Calculated properties

Q: What does B2GP-PLYP-D3(BJ)//ωB97X-D3(BJ) give for the gas-phase dissociative electron attachment e⁻ + PtF(acac) → Pt(acac)⁻ + F (acac: acetylacetonato) (remark: not checked against measurements)?
A: The thermochemical threshold energy at 0 K is 3.22 eV.

Task: estimate the B3LYP-D4/C-PCM result for the third transition state in the aqueous cleavage of the Si-Si bond of Si(OH)3-Si(OH)3 (a cluster model of silicon) by HF (3 further explicit waters, etchant at 1 mol/L, associative path; at this point: 2 H transfers).
Answer: Si-Si distance (bond to the leaving group) 4.355 Å and magnitude of the imaginary frequency 943 cm-1

Task: estimate the DFT-r2SCAN result for sulfur trapped by the aluminum vacancy in AlSc [Pm-3m, #221] (S coordination: 1 Al + 4 Sc).
Answer: vibrational energy ħω of S in the fixed host (lowest of three modes) 28 meV, vibrational energy ħω of S in the fixed host (middle of three modes) 42 meV and vibrational energy ħω of S in the fixed host (highest of three modes) 42 meV

Task: estimate the DD-r²SCAN result for hafnium on the silicon site adjacent to hafnium on the silicon site in α-quartz silicon(IV) oxide (ground-state structure at each charge state q) (remark: the pair may not be bound; not checked against measurements).
Answer: transition level above valence band (+1/0) 2.45 eV